DFT results

1. the gas-phase dissociative electron attachment e⁻ + SiHCl → SiCl⁻ + H: PBE0-D3(BJ)//ωB97X-D3(BJ) (remark: not checked against measurements) reaction threshold energy from thermochemistry at 0 K 1.64 eV
2. gas-phase dissociative ionization e⁻ + CoCp(CNMe) → CoCp + CNMe⁺ + 2 e⁻, CNMe: methyl isocyanide: PBE0-D3(BJ)//ωB97X-D3(BJ) (remark: not checked against measurements) reaction threshold energy from thermochemistry at 0 K 13.31 eV